Computed values

a free-standing (110) film of 8 cation layers cut from polar orthorhombic (Pca21) HfO2, polar axis c, 2×1 cell, bare; r2SCAN+rVV10 (remark: not checked against measurements); mean cation Bader charge in cation layer 1 (counted from the surface, mean of both faces) 2.58 e; mean cation Bader charge in cation layer 2 (counted from the surface, mean of both faces) 2.65 e; mean cation Bader charge in cation layer 3 (counted from the surface, mean of both faces) 2.66 e; mean cation Bader charge in cation layer 4 (counted from the surface, mean of both faces) 2.66 e
isolated slab with 8 metal-atom layers built from bulk ferroelectric Pca21 ZrO2 in the (101) orientation, polar axis c, at -3% biaxial strain, with 1 × (OH⁻ added on the positive face and H⁺ added on the negative face) per 35 Å² cell; r2SCAN+rVV10 (remark: not checked against measurements); mean cation Bader charge in cation layer 1 (counted from the polarization's positive face) 2.61 e; mean cation Bader charge in cation layer 2 (counted from the polarization's positive face) 2.65 e; mean cation Bader charge in cation layer 3 (counted from the polarization's positive face) 2.68 e; mean cation Bader charge in cation layer 4 (counted from the polarization's positive face) 2.67 e; mean cation Bader charge in cation layer 5 (counted from the polarization's positive face) 2.67 e; mean cation Bader charge in cation layer 6 (counted from the polarization's positive face) 2.67 e